Calculated properties

Crystal & System & Method & Remark & Energy relative to AbA BaB stacking [meV per unit cell] & Perpendicular distance between facing atomic planes of neighbouring layers [Å] & Δφ (electrostatic potential in vacuum, above minus below) [mV] \\
\hline
bilayer of H-WSeTe (Se-W-Te from the bottom) midway between AbA BaB and AbA CbC stacking & site order: bottom to top, uppercase = anion & r²SCAN+rVV10 & not checked against measurements & 28.80 & 3.560 & 1387.8 \\